DFT results

According to r2SCAN+D3(BJ), SrCaBi4O8 in Cm, No. 8 has an average Ca-site bond length (7 nearest neighbors) of 2.530 Å.